Calculated properties

Compound & System & Method & Remark & Substitution energy [eV] \\
\hline
L10 VRh & Mn incorporated on the vanadium sublattice, 1/16 substitution & SOGGA & doubtful: it includes the strain energy of another functional's geometry & 0.34 \\
monoclinic wolframite ScNbO$_{4}$ & Se incorporated on the O sublattice (next to 1 Nb and 2 Sc), 1/16 substitution & HSE & - & 5.39 \\